First-principles data

r2SCAN+rVV10 predicts that ZnCd₆Te₇ in R3m has a cell volume per atom of 33.7 A^3/atom.